Q: What does r2SCAN give for an O atom (neighbours Ga at 1.86 Å (which has 4 O), In at 2.07 Å (4 O), In at 2.23 Å (6 O); 2.83 Å from the defect) at an O vacancy (charge +1; the missing O was bonded to 1 In, 1 Ga and 2 Zn; nearest metals Ga at 1.8 Å, Zn at 2.0 Å, In at 2.3 Å, Zn at 2.6 Å and Ga at 3.5 Å) in amorphous InGaZnO4 of low density (5.53 g/cm³) (remark: a learned potential made the glass; this form is never the stable one in HSE06)?
A: The net s spin on the atom (in its PAW sphere) is 0.007 electrons and the net p spin on the atom (in its PAW sphere) is 0.058 electrons.